Simulation summary

Calculations on the gas-phase reaction MoCl2 → MoCl + Cl with a collision-limit estimate on r2SCAN-D4//PBE0-D3(BJ) (remark: not checked against measurements) yield a maximum possible log10 k∞ at 200 °C, k∞ in s⁻¹ of -26.9, a maximum possible log10 k∞ at 300 °C, k∞ in s⁻¹ of -19.5 and a maximum possible log10 k∞ at 400 °C, k∞ in s⁻¹ of -14.3.